{"compound": "Pb5STe4", "space_group": "I4/mmm, No. 139", "system": "+1% biaxial strain in the (001) plane", "method": "GFN1-xTB (tight binding)", "volume [Å³ per atom]": 29.3}